Calculated properties

r2SCAN gives Ti2CN (P4/mmm) a formation energy of -1.54 eV per atom.
PET-OMAD-S (machine-learned potential) predicts that a 2D slab of BiSbSeTe2 has a formation energy of -0.19 eV per atom.